DFT results

| compound | symmetry | case | theory | remark | formation energy E_f [eV] |
|---|---|---|---|---|---|
| CaP4 | P21/c | neutral P vacancy (3-fold site), 30-atom cell, Ca-rich | LAK | doubtful: it includes the strain energy of another functional's geometry | 1.28 |